DFT results

With rev-vdW-DF2, we obtain for the reaction SiOC(CH3)(CHC(CH3)(O))* → acac* + Si* on Pt(111) (acac: acetylacetonate) an O-Si bond length in the transition state (breaking bond) of 2.33 Å, a transition-state imaginary-mode wavenumber with immobile slab atoms, sign dropped of 54 cm^-1, a net adsorbate charge at the transition state from Bader analysis of 1.08 e and a ZPE correction to the forward barrier of -0.03 eV.
With rev-vdW-DF2, we obtain for the reaction SiHOC(CH3)(CHC(CH3)(O))* → acac* + SiH* on Rh(100) (acac: acetylacetonate) (remark: the barrier may be too low, as DFT didn't follow the whole path) an O-Si bond length in the transition state (breaking bond) of 2.29 Å, a transition-state imaginary-mode wavenumber with immobile slab atoms, sign dropped of 69 cm^-1, a net adsorbate charge at the transition state from Bader analysis of 0.08 e and a ZPE correction to the forward barrier of 0.00 eV.